Calculated properties

rhombohedral Rb2K2SeTe (space group R3m) by RPA@r2SCAN → energy of mixing ΔE_mix (reference states: Rb4SeTe and K4SeTe, both in space group R-3m) 8.668 meV atom⁻¹